monoclinic zirconium oxide (P2_1/c), Ag-on-Zr substitution (Ag_{Zr}), charge -2, spin 1/2, about C1 symmetry, nucleus: Zr with 7 O at 1.97 to 2.28 Å, 3.84 Å from the atom with the most spin; DD-PBE0 on HSE06 geometries (remark: hardly checked against measurements for such a metal; the isotropic part lacks core polarization); Zr-91 spin-dipolar hyperfine constant A_dip (A∥ = A_iso + 2A_dip): -1.25 MHz